Simulation summary

DFT-HSE06 predicts that interstitial Fe in zinc-blende GaAs in F-43m (charge +2, spin 2, about C3v symmetry, nucleus: As with 1 Fe at 2.48 Å and 4 Ga at 2.51 to 2.55 Å, 2.48 Å from the atom with the most spin, mean of 3 alike) has a quadrupole coupling constant e²qQ/h of ⁷⁵As of -28.0 MHz, an electric field gradient asymmetry parameter of 0.88, a Voronoi spin population of the atom of 0.085 electrons, an integrated s spin density inside the atomic PAW sphere of 0.002 electrons, a local p-channel spin population (PAW-sphere projection) of 0.043 electrons and a d-orbital spin population in the atom's PAW sphere of 0.001 electrons.